| compound | system | functional | remark | result |
|---|---|---|---|---|
| bare bixbyite In2O3(111) | N atom (bonded to 2 C and Hf; one of 2 alike) of intact adsorbed Hf(NMe2)4, coverage 0.56 per nm² | r2SCAN+rVV10 | - | shortest N–C bond length 1.45 Å; longest N–C bond 1.46 Å; N-Hf bond distance 2.08 Å; z − z(top heavy atom of the adsorbate-free surface) 3.7 Å |
| wurtzite (B4) ZnO with a bare (101̄0) surface | N atom (in C2H6N; bonded to 2 C, and to 2 Zn of the surface) of the adsorbed product of the step Zr(NMe2)4 → Zr(NMe2)3* + NMe2*, surface coverage 0.75 nm⁻² | r2SCAN+rVV10 | the product may have lower forms | shortest N–C bond length 1.46 Å; longest N–C bond 1.47 Å; shortest N–Zn bond length to the surface 2.05 Å; d_max(N–Zn_surf) 2.07 Å; z − z(top heavy atom of the adsorbate-free surface) 1.6 Å |
| bare monoclinic HfO2(-111) | N atom (in C6H18N3Zr; bonded to 2 C and Zr) of the adsorbed product of the step Zr(NMe2)4 → Zr(NMe2)3* + NMe2*, coverage 0.76 per nm² | r2SCAN+rVV10 | the product may have lower forms | shortest N–C bond length 1.45 Å; longest N–C bond 1.46 Å; N-Zr bond distance 2.05 Å; z − z(top heavy atom of the adsorbate-free surface) 3.0 Å |
| clean surface of Al₂O₃ in the amorphous phase | N atom (in C4H12NSi; bonded to 2 C and Si, and to Al of the surface) of reacted SiMe3(NMe2) (split into C4H12NSi (on Al and O) and CH3 (on Al)), surface coverage 0.90 nm⁻² | r2SCAN+rVV10 | one small patch, and a learned potential made the glass; other products may be lower | shortest N–C bond length 1.47 Å; longest N–C bond 1.48 Å; N-Si bond distance 1.79 Å; N(adsorbate)-Al(surface) bond distance 2.20 Å; z − z(top heavy atom of the adsorbate-free surface) 1.2 Å |
| (111) face of TiN with a full O adlayer, one-third H-capped, occupying the positions of the missing next N layer | N atom (in C8H27HfN4; bonded to 2 C and Hf) of reacted Hf(NMe2)4 (turned into C8H27HfN4 (with H3 from the slab, on O)), surface coverage 0.62 nm⁻² | r2SCAN+rVV10 | an idealized termination; other products may be lower | shortest N–C bond length 1.44 Å; longest N–C bond 1.45 Å; N-Hf bond distance 2.08 Å; z − z(top heavy atom of the adsorbate-free surface) 4.3 Å |
| α-cristobalite SiO₂ (101) with silanol number α_OH = 4.9 nm⁻² (single silanols) | N atom (in C8H17N2Ni; bonded to 2 C and Ni; accepting an H bond from O; one of 2 alike) of the adsorbed product of the step O-H* + Ni(iPr-amd)2 → O-Ni(iPr-amd)* + HiPr-amd (iPr-amd = N,N'-diisopropylacetamidinato), surface coverage 0.61 nm⁻² | r2SCAN+rVV10 | the product may have lower forms | shortest N–C bond length 1.35 Å; longest N–C bond 1.47 Å; N-Ni bond distance 2.02 Å; r(H···A) as hydrogen-bond acceptor from O–H 1.80 Å; z − z(top heavy atom of the adsorbate-free surface) 1.8 Å |